DFT results

* amorphous Al<sub>2</sub>O<sub>3</sub> between (001)-oriented TiN electrodes, at interface 1: PBEsol (remark: one small model of the interface; the same calculation in HSE06 failed its lab check) electron Schottky barrier height at the metal/oxide interface 0.03 eV
* hydrogenated amorphous silicon-carbon alloy (a-SiC:H) with 42 at.% H (model composition Si<sub>40</sub>C<sub>44</sub>H<sub>60</sub>), reaction Si-CH3 + NH3 → Si-NH2 + CH4 of one molecule with one Si-CH3 bond, at one 1.86 Å bond picked for a low product, with the attacked Si bonded to 4 C, and the leaving C to 3 H and 1 Si at angles of 107°, 113° and 114° to the bond: r²SCAN+rVV10 (remark: this method missed its lab check on reaction energies; the glass is a bond-switching model) energy change on reaction (starting from the free gas and the empty glass, by-product lost to the gas phase, negative if energetically favoured) -0.84 eV
* α-cristobalite SiO2(101) with 4.9 F per nm², etch step (*O)3SiF + HCl(g) → (*O)2SiClF + *OH (HCl breaking the Si-O back bond), 1.63 nm² cell: HSE06-D3(BJ)//r²SCAN+rVV10 calculated band gap of the thin slab before the reaction step, including surface states 8.23 eV, energy of the highest occupied state of the initial slab, referenced to vacuum -10.3 eV, slab LUMO energy vs. vacuum before the reaction step -2.07 eV, calculated band gap of the thin slab at the transition state, including surface states 6.74 eV, calculated electronic gap of the thin slab model with surface-bound products, counting surface states 7.92 eV
* initially clean Ge(100)-p(2×2) with buckled dimers after adsorption of 4.7 Br atoms per nm², reaction HBr(g) → Br(surface) + 1/2 H2(g), 1.28 nm² supercell: RPBE//r²SCAN+rVV10 (remark: r2SCAN+rVV10 missed its lab check on metals) average reaction energy from zero to this coverage -0.96 eV
* otherwise hydrogen-terminated 4H-SiC(0001) surface with steps one bilayer high, reaction SiH4(g) → SiH3* + H* (dissociative adsorption; SiH3 goes to the C atom and H to the Si atom) at an atom of a step's edge and a top atom bonded to it (bare C and bare Si), 2.62 nm² supercell: transition-state theory on rev-vdW-DF2//r²SCAN+rVV10 (remark: r2SCAN+rVV10 missed its lab check on barriers) log₁₀ of the rate of crossing the barrier from the gas, per free site, in s⁻¹, at p = 1 Torr and T = 1100 °C 2.9, log₁₀ of the rate of crossing the barrier from the gas, per free site, in s⁻¹, at p = 1 Torr and T = 1350 °C 2.9, log₁₀ of the rate of crossing the barrier from the gas, per free site, in s⁻¹, at p = 1 Torr and T = 1600 °C 2.9, log10(k/s⁻¹) from the adsorbed state at 1100 °C 10.7
* O vacancy occupied by two H in amorphous In-Zn oxide with In:Zn = 1:3: r²SCAN (remark: a learned potential made the glass; not checked against measurements) standard deviation among sites of the lowest barrier to a single H jump between cations, q = 0 0.23 eV
* amorphous In-Ga-Zn oxide (In:Ga:Zn = 10:1:1), O atom (neighbours Ga at 1.86 Å (which has 4 O), In at 2.05 Å (5 O), In at 2.28 Å (6 O), In at 2.57 Å (6 O); 2.08 Å from the defect) at an O vacancy (charge +2; the missing O was bonded to 2 In and 1 Ga; nearest metals In at 2.0 Å, In at 2.2 Å, Ga at 2.3 Å, In at 3.6 Å and Zn at 3.8 Å): r²SCAN ΔSCF (remark: not checked against measurements; a learned potential made the glass; includes a lasting rearrangement of the glass; without the cell's charged background, about 0.2 eV higher per unit of positive charge) oxygen 1s core-level binding energy minus its mean value in the film without defects 0.59 eV
* freestanding (001)-oriented HfO<sub>2</sub> thin film 2 cation layers thick, cut from the ferroelectric orthorhombic Pca2_1 phase, 26 Å² surface cell, each face with 2 O replaced at 2 F per O, polar along [001], faces identified by polarization as cut: r²SCAN+rVV10 (remark: not checked against measurements; the film left that phase as it relaxed, and what it became depends on the search; the k-mesh can miss a band edge) ionisation potential at the positive polar surface 7.85 eV, IP (P⁻ surface) 7.84 eV, electron affinity χ of the positively poled surface 2.55 eV, electron affinity of the negative polar surface 2.55 eV, calculated band-gap energy (counting any surface states) 5.3 eV
* gaseous (cyclopentadienyl)tris(dimethylamido)hafnium (HfCp(NMe2)3), N atom (bonded to 2 C and Hf; one of 3 alike), single molecule in vacuum: r²SCAN on r²SCAN+rVV10 geometries Bader atomic charge q(N) in the electronic ground state -1.31 e, Bader charge on N in the core-hole state, including the charge of the hole -1.20 e, highest minus lowest initial-state N 1s core-level shift (CLS) among like atoms 0.27 eV
* H at an interstitial site near the interface between HfO<sub>2</sub>/SiO<sub>2</sub> and strained Si<sub>0.75</sub>Ge<sub>0.25</sub>(001) (in-plane lattice parameter of Si), 6.6 Å into Si<sub>0.75</sub>Ge<sub>0.25</sub> from its (001) underside (interface 4, with SiO<sub>2</sub>), Si coordination 2 at defect charge +1 and 1 at defect charge -1: HSE06 (remark: one site in one model; a metastable level; this method missed its lab check; includes rebonding) vertical charge transition level above the Si<sub>0.75</sub>Ge<sub>0.25</sub> VBM (charge -1 → 0) 0.13 eV, reorganization energy in the final charge state, q = -1 → 0 0.18 eV, mass-weighted atomic displacement on charge capture or emission, ΔQ (0/-1) 6.4 amu^½ Å
* Si(100)-2×1 fully covered by H-Si-Si-H dimers, one impact of a neutral 25 eV Ar atom, incident along the normal, on a line that passes 0.35 Å from H 1.4 Å above the top and 0.28 Å from Si at the top, slab at 0 K: r²SCAN+rVV10 on r²SCAN geometries (remark: not checked against measurements; a longer run might end differently; one trajectory, not a mean) net energy change of the relaxed slab plus any departed species at rest, relative to the pristine slab and the free projectile 2.65 eV
* nitrided SiO<sub>2</sub> layer on (110)-oriented Si, Si atom (bonded to 3 Si at 2.35 to 2.37 Å; 0.0 Å from the defect's centre; 0.6 Å into the Si from the interface) at a Si dangling bond (backed by three Si, a centre of the Pb family) (charge -1; 0.6 Å into the Si from the interface) in a stack: HSE06 (remark: one small model of the interface) IAO partial charge on Si in the ground state -0.33 e
* NaPt<sub>3</sub>B in No. 191, after r2SCAN structural relaxation: PBEsol + Boltzmann transport with a constant relaxation time (remark: the same calculation in r2SCAN missed its lab check on Hall coefficients for a constant mean free path; a component's sign depends on the scattering that is assumed) low-field Hall coefficient R<sub>0</sub> for H ∥ a at T = 295 K -0.475 ×10⁻¹⁰ m³/C, low-field ordinary Hall coefficient R<sub>H</sub> at 295 K for B ∥ c -0.903 ×10⁻¹⁰ m³/C, orientation-averaged normal Hall coefficient at 295 K (low field, negative for n-type conduction) -0.618 ×10⁻¹⁰ m³/C
* (33-68) symmetric tilt boundary about the [1-100] axis in hexagonal close-packed Ru: r²SCAN largest interstitial void radius, measured to the nearest nucleus 2.26 Å
* gas-phase dissociative electron attachment e⁻ + SiMeBr3 → SiMeBr2 + Br⁻: B2GP-PLYP-D3(BJ)//ωB97X-D3(BJ) (remark: not checked against measurements) E<sub>th</sub> (thermochemical, 0 K) 0.68 eV
* the reaction BF3* → BF2* + F* on Mo(321): RPBE//rev-vdW-DF2 (remark: not checked against measurements) reaction energy for separately adsorbed reactants and products -0.49 eV